Within PBE, layered LCO (+3% biaxial strain in the (0001) plane) is found to have a strain component in the direction normal to (0001) of -1.742 %.

Within PBE, ordered Ga$_{0.5}$Al$_{0.5}$N in P3m1 (+3% biaxial strain in the (0001) plane) is found to have a strain component in the direction normal to (0001) of -1.491 %.